FeCo$_7$ (No. 35) was studied in PET-OMat-S (machine-learned potential), where its volume equals 11 Å³ per atom.